First-principles data

r²SCAN predicts that the (001) face of Ni3IrAs4Se4 [P1] has a surface formation energy of 0.63 J/m². r²SCAN gives the (11-20) face of SrY4Si3O13 [P63] a surface formation energy of 1.34 J/m².